## CsK2InCl6 (space group R-3)
MS2 results
remark: doubtful: it includes the strain energy of another functional's geometry
energy of mixing from K3InCl6 and Cs3InCl6 in the R-3 structure: 13.12 meV/atom